- Mo3Al (Pm-3n), Li migration by the vacancy mechanism, on Mo's site, paired with a vacancy of Mo: r2SCAN (remark: not checked against measurements) solute–vacancy binding enthalpy at 0 K (positive when the pair is bound) 0.76 eV
- TiSi2 (Cmcm), K migration by the vacancy mechanism, on Si's site, paired with a vacancy of Si, axes a < c < b: r2SCAN (remark: not checked against measurements) solute–vacancy binding enthalpy at 0 K (positive when the pair is bound) 1.71 eV